First-principles data

PBE+D3 run on lutetium fluoride (P-3c1, #165) (remark: doubtful) finished: hole mass (harmonic mean over directions) = 3.088 m_e
DFT (PBEsol) run on In2N4ScY (P2/m, #10), under uniaxial strain of +1% in the [100] direction finished: longest distance from Y to its first shell of neighbours = 2.354 Å, mean transverse strain = -0.258 %
PBE+D3 run on GaInS2 (P-6m2, #187) finished: bulk modulus = 32 GPa
DFT (PBEsol) run on GeSb2SeTe3, sheet (remark: doubtful: the k-points may have missed a band edge, or a crossing of bands) finished: ionization potential = 5.0 eV
r2SCAN meta-GGA run on AlBa2Se6Ta (P4/mmm, #123) finished: density of states within about 0.2 eV of the Fermi level = 0.170 states/eV per atom
HSE06@PBE run on WTe2, sheet finished: theoretical smallest direct gap = 1.487 eV
PET-MAD-S 1.6 (machine-learned potential) run on TlInN2 (P3m1) finished: formation energy = 0.4 eV/atom
DFT (PBE) run on rutile-type zirconia, (100) in-plane biaxial strain of +2.4% finished: theoretical band gap = 3.4 eV [measured: unstrained ZrO2 (phase not stated): band gap 5.8 eV]
DFT (PBE) run on Cl6VZr (Fm-3m, #225) (remark: not the ground state) finished: largest spin moment on one atom = 2.625 μB, Poisson's ratio (Hill average) = 0.284, longitudinal speed of sound in a polycrystal = 5.470 km/s, transverse speed of sound in a polycrystal = 3.005 km/s, elastic Debye temperature = 322.6 K
DFT (PBEsol) run on MoSi4W (P2, #3), (010) in-plane biaxial strain of +1.6% finished: volume = 14 Å³/atom
r2SCAN meta-GGA run on Ba3O9SnTa2 (P63/mmc, #194) (remark: doubtful) finished: electron effective mass = 1.20 m_e
DFT (PBEsol) run on Cr3N8Nb2Ti3 (Pm, #6), (010) in-plane biaxial strain of +2.4% finished: longest distance from Ti to its first shell of neighbours = 2.233 Å, strain normal to the (010) plane = -1.611 %